Calculated properties

* *(CH3)2NNH2 → *CH3N(CH2)NH2 + *H on CH2CHCH2*-precovered Rh(111), 3.0 CH2CHCH2* nm⁻², slab area 1.01 × 10⁻¹⁴ cm² per cell: harmonic transition-state theory on optB88-vdW//rev-vdW-DF2 (remark: the same calculation in rev-vdW-DF2 missed its lab check on clean surfaces' barriers; the barrier may be too high, as the path starts above the reactants' lowest state; the layer rearranges into a higher form than its reference, and a lower one may exist; may be too fast, as any rise to the separated fragments isn't counted) log10 k$_{f}$(200 °C) in s⁻¹ 3.2, log10 k$_{f}$(300 °C) in s⁻¹ 5.0, log10 k$_{f}$(400 °C) in s⁻¹ 6.2
* amorphous Ga-Zn oxide (Ga:Zn = 5:1), O atom (bonded to 1 Ga and 2 Zn; 3.18 Å from the defect) at an O vacancy (charge +2; the missing O was bonded to 3 Ga; nearest metals Ga at 2.3 Å, Ga at 2.3 Å, Ga at 2.9 Å, Ga at 3.0 Å and Zn at 3.3 Å): HSE06 on r2SCAN geometries (remark: such values missed their lab check; a learned potential made the glass; includes a lasting rearrangement of the glass; the sign means little, as η is near 1) NQCC C_Q for ¹⁷O 5.41 MHz